r2SCAN+rVV10 predicts that Br1 Cl1 Ra1 (Pnma) has a magnetization M of 0.00 μB per atom.
r2SCAN+rVV10 predicts that Al2SeS2 (I41md) has a magnetization M of 0.00 μB per atom.